First-principles data

Compound  Symmetry  Case  Functional  Remark  Result  lab value
silicon phosphide (SiP)  -  neutral P on the Si site (PSi) in a sheet, 64-atom cell  r2SCAN+D3(BJ)  doubtful  work function φ 4.2 eV  -
Ti3Co3NiPtAl2  Cm  -  GAM  -  density of electronic states g(E) within roughly 0.4 eV on either side of the Fermi level 0.827 states/eV per atom; spin polarization near the Fermi level 1.07 %; largest on-site spin moment 1.210 Bohr magnetons  -
NbNi7  No. 187  neutral Ni vacancy (VNi) (site 1 of 3), 24-atom cell  HSE06  doubtful: the average over energy may be far from the value at the Fermi level itself, and can even change the other way  density of electronic states g(E) within roughly 0.4 eV on either side of the Fermi level 0.781 states/eV per atom  -
Ti2HfIr2CoAl2  No. 115  -  OFR2  -  density of electronic states g(E) within roughly 0.4 eV on either side of the Fermi level 0.709 states/eV per atom  -
MgCdSTe  No. 160  (11-20) facet, 6.5 Å film  r2SCAN+D3(BJ)-ATM  -  E_surf 0.5 J m-2  -
SiC2N4  Pn-3m  Au substituting for Si, 1 in 8  vdW-DF2  -  net spin magnetisation per cell 3 Bohr magnetons; largest on-site spin moment 0.774 Bohr magnetons  -
neptunium triiodide (NpI3)  No. 63  -  rVV10+SOC  -  largest on-site spin moment 3.712 Bohr magnetons  -
IrSn4  Ccce  (010) surface, 23.0 Å film  r2SCAN+SOC  doubtful  density of electronic states g(E) within roughly 0.2 eV on either side of the Fermi level 0.332 states/eV per atom  -
NiAlS2  No. 122  (110) facet, 3.7 Å film  LDA  -  density of electronic states g(E) within roughly 0.2 eV on either side of the Fermi level 0.541 states/eV per atom; spin polarization near the Fermi level -81.65 %; largest on-site spin moment 0.780 Bohr magnetons  -
Cs2FeF6  P-3m1  (11-20) surface, 9.1 Å film  PBEsol  -  largest on-site spin moment 3.299 Bohr magnetons  -
MgPt5As  No. 123  Sb substituting for As (SbAs), 1 in 4  LDA  doubtful: it includes the strain energy of another functional's geometry  substitutional energy 0.4 eV  -
L12 triiron aluminide  -  -  PBEsol  -  calculated bandgap 0.0 eV  Fe3Al (Fm-3m): band gap 0 eV (metallic, no gap)
Ba2Au3AgGa4  No. 21  Cs substituting for Ba (CsBa), 1 in 6  r2SCAN  -  density of electronic states g(E) within roughly 0.4 eV on either side of the Fermi level 0.485 states/eV per atom  -
AuAl  No. 62  (100) facet, 9.3 Å film  LDA  -  work function φ 4.4 eV  -
SnBi4S7  No. 8  -  PBEsol  -  average electron effective mass 0.24 m0  -
LaPt2Al3  No. 191  neutral Pt vacancy (VPt), 36-atom cell  r2SCAN  -  average displacement of first-nearest-neighbor atoms away from the defect site 0.010 Å; maximum host-atom displacement 0.078 Å  -
Mo2S2SeTe  No. 12  -  r2SCAN+D3(BJ)  -  hole effective mass mh* harmonically averaged over directions 1.075 m0  -
Zr3O  No. 167  Ga substituting for Zr (GaZr), 1 in 24  r2SCAN  -  density of electronic states g(E) within roughly 0.4 eV on either side of the Fermi level 0.558 states/eV per atom  -
InGa4AlSb6  No. 6  neutral Al on the Sb site (AlSb) (site 5 of 6), 24-atom cell, from the pure elements  r2SCAN+D4  doubtful: it includes the strain energy of another functional's geometry  formation energy 1.7 eV  -
ordered WSe1.5Te0.5  No. 10  nanosheet, 2 layers  HSE06+D3(BJ)  -  ionization potential 4.9 eV  -
BZO (BaZrO3)  No. 140  Re substituting for Zr (ReZr), 1 in 6  Hartree-Fock  -  net spin magnetisation per cell 3 Bohr magnetons; largest on-site spin moment 2.061 Bohr magnetons  -
PtZn3  No. 221  neutral H interstitial defect (H_i), 32-atom cell, Pt-rich  r2SCAN  -  formation energy 0.8 eV  -
ZrTiFe2Ir2Al2  No. 115  Ru substituting for Fe (RuFe), 1 in 8  r2SCAN  -  lattice parameter a 4.294 Å; unit-cell edge length c 6.100 Å; ⟨dNN⟩ (dopant site, 14-fold coordination) 2.825 Å; relative change in mean atomic volume 0.717 %  -
Y3PdCu2  No. 123  neutral Cu vacancy (VCu), 24-atom cell, from the pure elements  r2SCAN  -  formation energy 1.0 eV  -
Y2Zr2BiSb  No. 63  -  r2SCAN  -  crystallographic density Dx 7.362 g/cm3; mean distance to the closest neighbouring atom 3.091 Å; lattice parameter a 6.088 Å; b-axis lattice constant 16.82 Å; unit-cell edge length c 6.089 Å; average distance between Sb and its 9 nearest neighbours 3.123 Å  -
Ti5Ni6Al  No. 71  -  MACE-MPA-0 (machine-learned potential)  -  V/N 13 A^3/atom  -
Y4SnSiS2  I-4m2  -  HISS  -  bulk elastic modulus 74 GPa  -
AgCuIn2Bi2  No. 22  -  LDA  -  density of electronic states g(E) within roughly 0.2 eV on either side of the Fermi level 0.392 states/eV per atom  -
HfCoSi  No. 62  (001) facet, 7.0 Å film  HISS  -  calculated bandgap 0.0 eV  -
CrZn4  No. 87  -  vdW-DF  -  density of electronic states g(E) within roughly 0.2 eV on either side of the Fermi level 0.352 states/eV per atom; spin polarization near the Fermi level -13.02 %; largest on-site spin moment 3.532 Bohr magnetons  -
TaSnSSe3  No. 6  -  r2SCAN+D3(BJ)  -  calculated bandgap 0.0 eV  -
MgGeNb2O8  No. 8  -  r2SCANh  -  calculated max. energy gap near EF 4.576 eV; calculated E_LUMO − E_HOMO 4.576 eV  -